DFT results

| crystal | space group | system | functional | result |
|---|---|---|---|---|
| NbTa | Pm-3m | - | MACE-MPA-0 (machine-learned potential) | shear modulus (Hill average) 20.14 GPa; Young's modulus (Hill average) 58.17 GPa; elastic constant C11 230.2 GPa; elastic constant C12 145.7 GPa; elastic constant C44 11.65 GPa; Poisson's ratio (Hill average) 0.444 |
| Hf3Nb2WN6 | Cmmm | at 20 GPa | revPBE | density of states within about 0.4 eV of the Fermi level 0.403 states/eV per atom |